Simulation summary

[HISS] threefold-coordinated Si atom with one dangling bond and three Si neighbours, near the interface between HfO2 and Si(001), 0.7 Å into the Si from interface 2, the lower (001) face of Si against HfO2, total charge 0, reaction: Si-Cl + H2O → Si-OH + HCl (remark: one path at one site in one model; an end point may not be fully relaxed; not checked against measurements): forward barrier height = 1.01 eV
[LC-ωPBE] C dangling bond back-bonded to three Si atoms near the interface of SiO2 on the polar faces of 4H-SiC (model 3), 0.8 Å into the 4H-SiC from interface 2, the C face, (000-1), of 4H-SiC against SiO2, total charge 0, reaction: C• + H2 → C-H + H (remark: one path at one site in one model; the same calculation in HSE06 missed its lab check): forward barrier height = 0.27 eV, barrier height for the reverse reaction = 0.44 eV, energy difference between final and initial states, E_f − E_i = -0.17 eV
[HSE06] threefold-coordinated Ga atom with one dangling bond and three N neighbours, near the interface between SiO2 and the polar faces of Al0.25Ga0.75N, 0.6 Å into the Al0.25Ga0.75N from interface 1, the metal face, (0001), of Al0.25Ga0.75N against SiO2, total charge 0, reaction: among the atoms of Ga• + H2S, a step that breaks Ga-O and S-H and forms Al-S, Ga-O and O-H (remark: one path at one site in one model; a more direct path may be much lower; more than one step, with one saddle converged; not checked against measurements): forward barrier height = 1.22 eV, barrier height for the reverse reaction = 1.41 eV